Simulation summary

At the HSEsol level, KAg2NbSe4 in Ama2 shows a volume per atom of 29.4 Å3/atom.
According to r2SCAN+U, ZnV7O12 in P1 has a volume per atom of 9.8 Å3/atom.
At the r2SCAN+U level, PbMoO3 in Fd-3m shows a volume per atom of 14.3 Å3/atom.
At the r2SCAN level, Sc16RuGa6Al9 in Fm-3m shows a theoretical density of 4.10 g/cm³, an energy above the lowest-energy combination of other phases of 57 meV per atom, an atomization energy per atom of 4.30 eV/atom and a D(E_F) of 0.40 per eV per atom.
According to r2SCAN+rVV10, MnSnS2 in Pmn2_1 has a theoretical density of 4.34 g/cm³, an energy above the lowest-energy combination of other phases of 24 meV per atom and an atomization energy per atom of 4.06 eV/atom.
According to r2SCAN, GaAl3O6 in Pna2_1 has a heat of formation of -2.98 eV/atom.
At the HSE06 level, Al3P3N8 in P4_332 shows a calculated band-gap energy of 4.28 eV.
At the r2SCAN level, beta-diniobium nitride shows a magnetic moment of 0.00 μB per atom.
According to r2SCAN+rVV10, cadmium selenate in Cmcm has a rigidity modulus of 25 GPa and an E-modulus of 65 GPa.
According to r2SCAN+U, Mg4V3O7 in C2/m has an energy gain ΔE of the spin-spiral (SS) state vs. the lowest collinear state of 2.8 meV per magnetic atom and an angle away from parallel or antiparallel alignment for the spiral's nearest rotating spins of 41 deg.
At the r2SCAN+rVV10 level, MoOBr2 in Immm shows a maximum on-site magnetic moment of 0.93 μB, a μ_0M_s of 0.00 T, an abs((N_↑ − N_↓)/(N_↑ + N_↓)) at E_F of 0.00 % and an energy of the lowest non-ferromagnetic order relative to the ferromagnetic state of -52 meV per magnetic atom.
According to r2SCAN, BaPd2Si2 in C2/c (no spin) has a K_0 of 93 GPa.
At the diffusion Monte Carlo on cohesion (with LDA's fixed nodes) level, Be4SiC3 in R-3m shows an atomisation energy per atom calculated with diffusion QMC of 5.16 eV/atom.
According to HSE06+D3, chlorine azide in Cmc2_1 has a magnetic moment of 0.00 μB per atom.
According to r2SCAN+rVV10, NbVS3 in P-3 has a maximum on-site magnetic moment of 1.77 μB, a μ_0M_s of 0.00 T, an abs((N_↑ − N_↓)/(N_↑ + N_↓)) at E_F of 0.00 % and an energy of the lowest non-ferromagnetic order relative to the ferromagnetic state of -50 meV per magnetic atom.
According to the learned potential PET-MAD, at its own relaxed structure and not DFT's, Mg2O in Fm-3m has a MLIP-relaxed volume of 15.05 Å3/atom, a MLFF-predicted E_form after MLFF relaxation of -0.589 eV/atom and a ΔE_MLIP vs. competing phases (all phases MLIP-relaxed) of 1401 meV per atom.
According to r2SCAN, Cu5In3 in Pmm2 has a magnetic moment of 0.00 μB per atom.
According to derived from r2SCAN and from AFQMC on cohesion (with the RPA's size correction), AgBS2 in I-42d has a cohesive energy density (CED) by auxiliary-field QMC of 0.254 eV/Å³.
At the r2SCAN level, MoRh2Cu in P6_3/mmc shows a heat of formation of -0.04 eV/atom.
At the r2SCAN+rVV10 level, Ni2Ir2S5 in R-3m shows a heat of formation of -0.47 eV/atom.
At the r2SCAN+rVV10 level, AuZn2Bi in P63/mmc shows a theoretical density of 10.27 g/cm³, an energy above the lowest-energy combination of other phases of 208 meV per atom, an atomization energy per atom of 2.37 eV/atom and a D(E_F) of 0.38 per eV per atom.
According to r2SCAN, Mg3GeO5 in P2_1/m has a heat of formation of -2.66 eV/atom.
According to r2SCAN, filled skutterudite SrFe4Sb12 has a magnetic moment of 0.00 μB per atom.
At the r2SCAN level, Li3In2Se4F in P2_1 shows a volume per atom of 23.2 Å3/atom.